DFT results

We ran the study of a defect (r2SCAN, against HSE06's band edges, with one trapped carrier's self-interaction removed) on the point defect N_{O} in Bi2MgO5 (bismuth magnesium oxide) (Pbca) and found that its defect formation energy E_f (EF at midgap, most favorable chemical potentials) is 4.12 eV.
We ran rev-vdW-DF2 on 2H-niobium diselenide (P63/mmc) and found that its density ρ is 6.28 g/cm³, its signed distance to the hull of all other phases (positive above) is 10 meV atom⁻¹ and its electronic density of states at the Fermi level N(EF) is 1.02 per eV per atom. In the lab, NbSe2 (P63/mmc) shows a density of 6.3 g/cm³ (2H).
When the (11-22) surface of Zr5Sn3O (P63/mcm) is calculated with DFT (r2SCAN) (remark: on (11−22), next to Zr), the EFS(H2 dissociation, adjacent fragments, r²SCAN) is -2.29 eV.
When IrGa15Bi8P8 (iridium gallium bismuth phosphide) (C2) is calculated with r2SCAN+rVV10, the E_form is -0.2 eV per atom.
We ran DFT (r2SCAN) on GaSc7Ag8Ba16O32(100) (I4/mmm) (remark: may be polar) and found that its surface formation energy is 1.0 J/m2.
We ran hybrid DFT (HSE06) on TiBiO3Cl (Pnma) and found that its computed band-gap energy is 4.1 eV.
When Ba6Pd (Pnma) is calculated with DFT (r2SCAN), the cell volume per atom is 60 Å^3/atom.
We ran DFT (r2SCAN) on Ti7GeNb8Sb8O48(1-10) (P1) and found that its surface formation energy is 0.8 J/m2.
When the point defect Cu_{Ga} in ordered Ga0.25Al1.75O3 (R-3) is calculated with the study of a defect (r2SCAN, against HSE06's band edges), the defect formation energy E_f (EF at midgap, most favorable chemical potentials) is 0.28 eV.
When AuZr23N12 (gold zirconium nitride) (Pmm2) (no spin) is calculated with DFT (r2SCAN), the cell volume per atom is 16 Å^3/atom.
When ordered Mg0.2Hg0.8Te(101) (I-4m2) is calculated with r2SCAN+rVV10, the surface formation energy is 0.3 J/m2.
When BaY2Se3 (barium yttrium selenide) (P-3m1) is calculated with r2SCAN+rVV10, the elastic shear modulus is 36 GPa and the elastic modulus is 92 GPa.
We ran DFT (r2SCAN) on a (10-1) slab of Li-Ag-Zn compound Li3AgZn (P21/m) (remark: on (10−1), N next to Li, H to Li and Zn) and found that its energy barrier for NH3 dissociation from the molecularly adsorbed state (r²SCAN) is 0.85 eV, its Ea(NH3(g) dissociative adsorption, r2SCAN) is 0.18 eV, its EFS(NH3 dissociation, adjacent fragments, r²SCAN) is -1.15 eV and its r²SCAN transition state energy for dissociative chemisorption of NH3 is 0.175 eV.
When Tm8Pb15SrSb8O48 (P1) (no spin) is calculated with r2SCANh (remark: 4f levels left out), the computed band-gap energy is 4.0 eV.
When the Y-Ni-In-Sn compound Y2NiIn2Sn4 (Cmmm) is calculated with r2SCAN+rVV10, the γ (most stable face and termination) is 0.79 J/m2.
When the point defect Be_{i} in ordered In1.5Al0.5O3 (R-3) is calculated with a hydrogen-like model (on r2SCAN's band mass) (remark: a hydrogen-like estimate), the depth of the donor charge transition level from the CBM is 0.03 eV and the ionisation energy of the defect's deepest level with respect to the closer band edge is 0.12 eV.